Q: What does transition-state theory on optB88-vdW//r2SCAN+rVV10 give for the reaction O-H* + Hf(NMe2)4 → O-Hf(NMe2)3* + HNMe2 (Hf(NMe2)4 = tetrakis(dimethylamido)hafnium) at a full inhibitor layer of 1,3-dimethylimidazol-2-ylidene (bound by IMe + H* → C5H9N2*; 0.7 per nm²) on amorphous SiO2 with 4.1 OH per nm² (1.45 nm² cell, gas at 10 Pa) (remark: not checked against measurements; from a constrained structure, not a true saddle; one patch of a glass that a learned potential made; the slab has a lower form; with estimated vibrations)?
A: The log10 of the net turnover frequency in s⁻¹ at 150 °C, neglecting competing reactions is 4.1, the log10 of the net turnover frequency in s⁻¹ at 250 °C, neglecting competing reactions is 2.8 and the log10 of the net turnover frequency in s⁻¹ at 350 °C, neglecting competing reactions is 1.6.